Simulation summary

Q: What does r²SCAN give for a Ga atom (bonded to 4 O at 1.83 to 1.91 Å) (the higher in coupling of 2 such) in amorphous multicomponent oxide with In, Ga and Zn cations in a mole ratio of 1:3:6 (defect-free, quenched sample 5) (remark: such values missed their lab check; a learned potential made the glass)?
A: The quadrupole coupling C_Q of ⁷¹Ga is 13.5 MHz and the field-gradient asymmetry η is 0.30.

Task: estimate the HSE06 on r2SCAN geometries result for a Ga atom (bonded to 4 O; 2.25 Å from the defect) at interstitial H (charge -1; as a hydroxyl; nearest metals Ga at 2.2 Å, Zn at 2.3 Å, In at 2.4 Å, In at 3.0 Å and In at 3.0 Å) in amorphous multicomponent oxide with In, Ga and Zn cations in a mole ratio of 2:1:1 (remark: such values missed their lab check; a learned potential made the glass; it may ionize in a larger cell; metals trap two of the electrons, and in HSE06 such forms are almost never as stable as charge +1).
Answer: quadrupole coupling C_Q of ⁷¹Ga 28.0 MHz

Q: What does HSE06 on r2SCAN geometries give for a Ga atom (bonded to 5 O at 1.85 to 2.23 Å) in amorphous In-Ga oxide (In:Ga = 1:5) (defect-free, quenched sample 5) (remark: such values missed their lab check; a learned potential made the glass)?
A: The quadrupole coupling C_Q of ⁷¹Ga is 9.3 MHz.

Task: estimate the HSE06 on r2SCAN geometries result for a Ga atom (neighbours O at 1.91, 1.91, 1.96 and 2.01 Å; H at 1.57 Å; nearest metal Ga at 2.77 Å; 1.57 Å from the defect) at an O vacancy with one H 2.1 Å away (charge -1; as H on metal; the missing O was bonded to 3 Ga; the metals nearest to the vacant site are Ga at 1.4 Å, Ga at 1.6 Å, Ga at 2.2 Å, Ga at 3.2 Å and Ga at 3.6 Å) in amorphous Ga2O3 (remark: such values missed their lab check; a learned potential made the glass; metals trap two of the electrons).
Answer: quadrupole coupling C_Q of ⁷¹Ga -21.7 MHz and field-gradient asymmetry η 0.60

Task: estimate the r²SCAN result for a Ga atom (bonded to 4 O; 3.52 Å from the defect) at an O vacancy holding one H (charge +1; as H on metal; the missing O was bonded to 2 Ga and 2 Zn; nearest metals Ga at 2.2 Å, Zn at 2.4 Å, Ga at 2.4 Å, Zn at 2.6 Å and Ga at 3.5 Å) in amorphous Ga-Zn oxide (Ga:Zn = 2:1) (remark: such values missed their lab check; a learned potential made the glass; the sign means little, as η is near 1).
Answer: quadrupole coupling C_Q of ⁷¹Ga -9.8 MHz and field-gradient asymmetry η 0.99

Q: What does HSE06 on r2SCAN geometries give for a Ga atom (bonded to 4 O; 3.58 Å from the defect) at interstitial H (charge -1; as H on metal; nearest metals Zn at 1.7 Å, Zn at 1.7 Å, Ga at 2.6 Å, Ga at 3.0 Å and Zn at 3.6 Å) in amorphous multicomponent oxide with In, Ga and Zn cations in a mole ratio of 1:3:2 (remark: such values missed their lab check; a learned potential made the glass; usually not the lowest form at this charge)?
A: The quadrupole coupling C_Q of ⁷¹Ga is 20.9 MHz.

Q: What does LAK on r2SCAN geometries give for a Ga atom (bonded to 5 O; 3.64 Å from the defect) at interstitial H (charge -1; as H on metal; nearest metals Zn at 1.6 Å, In at 1.9 Å, Ga at 3.4 Å, Zn at 3.5 Å and Zn at 3.5 Å) in amorphous multicomponent oxide with In, Ga and Zn cations in a mole ratio of 2:1:2 (remark: such values missed their lab check; a learned potential made the glass; usually not the lowest form at this charge)?
A: The quadrupole coupling C_Q of ⁷¹Ga is -23.7 MHz.

Q: What does LAK on r2SCAN geometries give for a Ga atom (bonded to 4 O; 3.68 Å from the defect) at an O vacancy (charge +2; the missing O was bonded to 2 Ga and 1 Zn; nearest metals Ga at 1.6 Å, Ga at 2.0 Å, Zn at 2.0 Å, Zn at 3.0 Å and Zn at 3.4 Å) in Ga-Zn-O in the amorphous phase (Ga:Zn at. ratio 1:1) (remark: such values missed their lab check; a learned potential made the glass; includes a lasting rearrangement of the glass)?
A: The quadrupole coupling C_Q of ⁷¹Ga is 11.5 MHz.

Task: estimate the r²SCAN result for a Ga atom (bonded to 4 O at 1.80 to 1.88 Å) in amorphous Ga-Zn oxide (Ga:Zn = 5:1) (defect-free, quenched sample 8) (remark: such values missed their lab check; a learned potential made the glass).
Answer: quadrupole coupling C_Q of ⁷¹Ga 21.0 MHz and field-gradient asymmetry η 0.51

Q: What does LAK on r2SCAN geometries give for a Ga atom (bonded to 5 O; to 4 O without the defect; 3.82 Å from the defect) at an O vacancy (charge +2; the missing O was bonded to 1 Ga and 3 Zn; nearest metals Ga at 2.0 Å, Zn at 2.1 Å, Zn at 2.6 Å, Zn at 2.7 Å and Ga at 3.2 Å) in Ga-Zn-O in the amorphous phase (Ga:Zn at. ratio 1:5) (remark: such values missed their lab check; a learned potential made the glass)?
A: The quadrupole coupling C_Q of ⁷¹Ga is 8.4 MHz.

Q: What does LAK on r2SCAN geometries give for a Ga atom (bonded to 4 O; 3.92 Å from the defect) at an O vacancy holding one H (charge +1; as H on metal; the missing O was bonded to 1 Ga and 2 Zn; nearest metals Ga at 1.7 Å, Zn at 1.9 Å, Zn at 3.3 Å, Zn at 3.3 Å and Ga at 3.3 Å) in Ga-Zn-O in the amorphous phase (Ga:Zn at. ratio 1:2) (remark: such values missed their lab check; a learned potential made the glass)?
A: The quadrupole coupling C_Q of ⁷¹Ga is -10.8 MHz.

Task: estimate the LAK on r2SCAN geometries result for a Ga atom (bonded to 4 O; 3.13 Å from the defect) at an O vacancy holding two H (charge +2; as one H on metal and a hydroxyl; the missing O was bonded to 3 Ga; nearest metals Ga at 1.8 Å, Ga at 2.3 Å, Ga at 2.7 Å, Ga at 3.0 Å and Ga at 3.0 Å) in In-Ga-O in the amorphous phase (In:Ga at. ratio 1:2) (remark: such values missed their lab check; a learned potential made the glass).
Answer: quadrupole coupling C_Q of ⁷¹Ga -14.8 MHz

Q: What does r²SCAN give for a Ga atom (bonded to 4 O; 3.57 Å from the defect) at interstitial H (charge -1; as H on metal; nearest metals In at 1.8 Å, In at 2.0 Å, Ga at 2.4 Å, Ga at 3.3 Å and Ga at 3.6 Å) in amorphous In-Ga oxide (In:Ga = 2:1) (remark: such values missed their lab check; a learned potential made the glass; usually not the lowest form at this charge)?
A: The quadrupole coupling C_Q of ⁷¹Ga is 23.6 MHz and the field-gradient asymmetry η is 0.67.

Task: estimate the HSE06 on r2SCAN geometries result for a Ga atom (bonded to 4 O; 3.85 Å from the defect) at an O vacancy holding two H (charge 0; as two H on metals; the missing O was bonded to 1 In, 2 Ga and 1 Zn; nearest metals Ga at 2.0 Å, Ga at 2.2 Å, In at 2.3 Å, Zn at 2.8 Å and Ga at 3.4 Å) in amorphous In-Ga-Zn oxide (In:Ga:Zn = 2:3:1) (remark: such values missed their lab check; a learned potential made the glass).
Answer: quadrupole coupling C_Q of ⁷¹Ga -16.2 MHz

Q: What does r²SCAN give for a Ga atom (bonded to 4 O at 1.80 to 1.94 Å) in In-Ga-O in the amorphous phase (In:Ga at. ratio 1:1) (defect-free, quenched sample 5) (remark: such values missed their lab check; a learned potential made the glass)?
A: The quadrupole coupling C_Q of ⁷¹Ga is -27.8 MHz and the field-gradient asymmetry η is 0.83.

Task: estimate the HSE06 on r2SCAN geometries result for a Ga atom (bonded to 4 O at 1.81 to 1.90 Å) (the higher in coupling of 2 such) in amorphous multicomponent oxide with In, Ga and Zn cations in a mole ratio of 1:4:1 (defect-free, quenched sample 5) (remark: such values missed their lab check; a learned potential made the glass).
Answer: quadrupole coupling C_Q of ⁷¹Ga 17.7 MHz

Task: estimate the HSE06 on r2SCAN geometries result for a Ga atom (bonded to 5 O; 3.70 Å from the defect) at an O vacancy (charge 0; the missing O was bonded to 3 In and 1 Ga; nearest metals In at 1.9 Å, In at 2.1 Å, In at 2.4 Å, Ga at 2.4 Å and Ga at 3.7 Å) in amorphous multicomponent oxide with In, Ga and Zn cations in a mole ratio of 3:2:1 (remark: such values missed their lab check; a learned potential made the glass; it may ionize in a larger cell).
Answer: quadrupole coupling C_Q of ⁷¹Ga -23.3 MHz

Q: What does HSE06 on r2SCAN geometries give for a Ga atom (bonded to 4 O; 3.78 Å from the defect) at an O vacancy (charge 0; the missing O was bonded to 2 In, 1 Ga and 1 Zn; nearest metals Zn at 1.7 Å, In at 2.1 Å, In at 2.1 Å, Ga at 2.5 Å and In at 3.3 Å) in amorphous multicomponent oxide with In, Ga and Zn cations in a mole ratio of 1:2:1 (remark: such values missed their lab check; a learned potential made the glass)?
A: The quadrupole coupling C_Q of ⁷¹Ga is 13.9 MHz.